Calculated properties

crystal  space group  functional  result
Cu4ZnO3  P1  r2SCAN meta-GGA  density 6.08 g cm⁻³; energy relative to the most stable decomposition products 59 meV per atom; cohesion energy 3.93 eV atom⁻¹
LaSmSiO₅  P2₁2₁2₁, no. 19  r2SCAN meta-GGA  E_f -3.52 eV atom⁻¹
Ni₂OH₂  P1, no. 1  r²SCAN+rVV10  V/N 9.8 Å3/atom
Y₂Cr₂S₅  Pbam, no. 55  r²SCAN+rVV10  density 4.11 g cm⁻³; energy relative to the most stable decomposition products 85 meV per atom; cohesion energy 5.17 eV atom⁻¹; D(EF) 0.39 per eV per atom
Sc₂Ir₅GaB₂  P4/mbm, no. 127  r2SCAN meta-GGA  bulk elastic modulus 250 GPa
ScAlZrSe5  P3m1  r²SCAN+rVV10  theoretical direct band gap 1.21 eV
Pt₃Se₂  P2₁/c, no. 14  r²SCAN+rVV10  E_f -0.29 eV atom⁻¹
YScO3  P63/mmc  r2SCAN meta-GGA  theoretical direct band gap 3.73 eV